Simulation summary

## La3Pd (Pnma)
r2SCAN meta-GGA results
absorptive part of the interband relative permittivity at 3 eV: 9.0
absorptive part of the interband relative permittivity at 5 eV: 5.3

## Ti2CBi (Pmmn)
r2SCAN+rVV10 results
absorptive part of the interband relative permittivity at 3 eV: 16
absorptive part of the interband relative permittivity at 5 eV: 10

## CoPt2Se6 (C2/m)
r2SCAN+rVV10 results
absorptive part of the interband relative permittivity at 0.5 eV: 23
absorptive part of the interband relative permittivity at 0.75 eV: 11
absorptive part of the interband relative permittivity at 1 eV: 11
absorptive part of the interband relative permittivity at 1.25 eV: 12
absorptive part of the interband relative permittivity at 1.5 eV: 15
absorptive part of the interband relative permittivity at 2 eV: 14

## Ta2Pd8Ga (Immm)
r2SCAN meta-GGA results
absorptive part of the interband relative permittivity at 3 eV: 24
absorptive part of the interband relative permittivity at 5 eV: 8.4

## MgAg4Ga4 (C2/m)
r2SCAN meta-GGA results
absorptive part of the interband relative permittivity at 3 eV: 9.4
absorptive part of the interband relative permittivity at 5 eV: 3.4

## La2RuIr3Si4 (P-4m2)
r2SCAN meta-GGA results
absorptive part of the interband relative permittivity at 3 eV: 11
absorptive part of the interband relative permittivity at 5 eV: 10

## SrAlSi (I4_1md)
r2SCAN meta-GGA results
absorptive part of the interband relative permittivity at 3 eV: 17
absorptive part of the interband relative permittivity at 5 eV: 6.9

## LiNiGa (P6_3/mmc)
r2SCAN meta-GGA results
absorptive part of the interband relative permittivity at 3 eV: 11
absorptive part of the interband relative permittivity at 5 eV: 6.1

## TiRuSb (Pnma)
r2SCAN meta-GGA results
absorptive part of the interband relative permittivity at 3 eV: 19
absorptive part of the interband relative permittivity at 5 eV: 9.0

## Ba2Ag2Au (C2/m)
r2SCAN meta-GGA results
absorptive part of the interband relative permittivity at 0.5 eV: 52
absorptive part of the interband relative permittivity at 0.75 eV: 34
absorptive part of the interband relative permittivity at 1 eV: 25
absorptive part of the interband relative permittivity at 1.25 eV: 20
absorptive part of the interband relative permittivity at 1.5 eV: 16
absorptive part of the interband relative permittivity at 2 eV: 9.8

## La6SiP2S3 (C2/m)
r2SCAN+rVV10 results
absorptive part of the interband relative permittivity at 0.5 eV: 2.8
absorptive part of the interband relative permittivity at 0.75 eV: 2.0
absorptive part of the interband relative permittivity at 1 eV: 2.6
absorptive part of the interband relative permittivity at 1.25 eV: 4.9
absorptive part of the interband relative permittivity at 1.5 eV: 5.2
absorptive part of the interband relative permittivity at 2 eV: 3.9

## PdPtZn2 (P4/mmm)
r2SCAN meta-GGA results
absorptive part of the interband relative permittivity at 3 eV: 9.7
absorptive part of the interband relative permittivity at 5 eV: 6.2

## VMn2CoIr2Ga2 (P-4m2)
r2SCAN meta-GGA results
absorptive part of the interband relative permittivity at 0.5 eV: 48
absorptive part of the interband relative permittivity at 0.75 eV: 38
absorptive part of the interband relative permittivity at 1 eV: 23
absorptive part of the interband relative permittivity at 1.25 eV: 21
absorptive part of the interband relative permittivity at 1.5 eV: 19
absorptive part of the interband relative permittivity at 2 eV: 19

## Au6GaGe (P-1)
r2SCAN meta-GGA results
absorptive part of the interband relative permittivity at 0.5 eV: 91
absorptive part of the interband relative permittivity at 0.75 eV: 78
absorptive part of the interband relative permittivity at 1 eV: 64
absorptive part of the interband relative permittivity at 1.25 eV: 44
absorptive part of the interband relative permittivity at 1.5 eV: 33
absorptive part of the interband relative permittivity at 2 eV: 19

## Cs2NaGeSb2 (Ibam)
r2SCAN+rVV10 results
absorptive part of the interband relative permittivity at 0.5 eV: 0.15
absorptive part of the interband relative permittivity at 0.75 eV: 0.11
absorptive part of the interband relative permittivity at 1 eV: 0.65
absorptive part of the interband relative permittivity at 1.25 eV: 2.2
absorptive part of the interband relative permittivity at 1.5 eV: 9.5
absorptive part of the interband relative permittivity at 2 eV: 7.3

## ordered Y3AuTe0.5Se1.5 (C2/m)
r2SCAN+rVV10 results
absorptive part of the interband relative permittivity at 0.5 eV: 42
absorptive part of the interband relative permittivity at 0.75 eV: 29
absorptive part of the interband relative permittivity at 1 eV: 22
absorptive part of the interband relative permittivity at 1.25 eV: 17
absorptive part of the interband relative permittivity at 1.5 eV: 14
absorptive part of the interband relative permittivity at 2 eV: 8.9